Task: estimate the r2SCAN+rVV10 on rescaled PBEsol geometries result for the step edge parallel to [011] between (100) terraces of cubic Ni [No. 225] (unreconstructed, one layer high, from the vicinal (3 -1 1) surface with terraces 3.7 Å wide) (remark: this method missed its lab check).
Answer: E<sub>step</sub> per period along the step 192 meV and E<sub>step</sub> per unit length 78.3 meV/Å